Computed values

Ca2Lu3N4 (P-3m1) by Ziman's formula (on r2SCAN's electron-phonon coupling, with PBEsol's spin-orbit correction) → d ln ρe-ph/dT at T = 300 K (r2SCAN, SOC-corrected where applicable) 0.437 % per K
Hf3C2N (Immm), spin-orbit: if heavy by Ziman's formula (on r2SCAN's electron-phonon coupling, with PBEsol's spin-orbit correction) → d ln ρe-ph/dT at T = 300 K (r2SCAN, SOC-corrected where applicable) 0.477 % per K